{"formula": "(10-11)-oriented AlB2-type ScZn2 surface", "case": "slab: large", "xc": "the study of adsorption in BEEF-vdW (on RPBE's structures)", "spread of the adsorption energy of Cl over BEEF-vdW's ensemble [eV]": 0.19, "spread of the adsorption energy of OH over BEEF-vdW's ensemble [eV]": 0.23, "spread of the adsorption energy of Cl less that of OH over BEEF-vdW's ensemble [eV]": 0.09}